Computed values

PBEsol on r²SCAN geometries predicts that dissolved Ir in Ru2Al3 (I4/mmm) (rich limits set by the pure elements or spontaneous vacancies, ignoring other compounds) (remark: the same calculation in r2SCAN missed its lab check) has an equilibrium Ea for Ru-vacancy-assisted diffusion from the ground-state site, Ru-rich of 5.85 eV and an equilibrium Ea for Ru-vacancy-assisted diffusion from the ground-state site, Al-rich of 4.17 eV.
optB86b-vdW on r²SCAN geometries gives germanium impurity atoms dissolved in RuSi (Pm-3m, cubic) (chemical-potential range limited by precipitation of the pure elements or by vacancies forming spontaneously, without other compounds as competing phases) (remark: the same calculation in r2SCAN missed its lab check; may not be converged with the cell's size; this route is in doubt) an equilibrium Ea for Ru-vacancy-assisted diffusion from the ground-state site, Ru-rich of 7.77 eV and an equilibrium Ea for Ru-vacancy-assisted diffusion from the ground-state site, Si-rich of 5.96 eV.
r²SCAN gives zinc impurity atoms dissolved in RuTi (Pm-3m, cubic) (chemical-potential range limited by precipitation of the pure elements or by vacancies forming spontaneously, without other compounds as competing phases) (remark: this method missed its lab check; this route is in doubt) an equilibrium Ea for Ru-vacancy-assisted diffusion from the ground-state site, Ru-rich of 9.26 eV and an equilibrium Ea for Ru-vacancy-assisted diffusion from the ground-state site, Ti-rich of 5.36 eV.